DFT results

Po₆Bi₂As₄Se₃ (C2/m) by r²SCAN+D3(BJ) -> mean atomic volume 30.5 Å³ per atom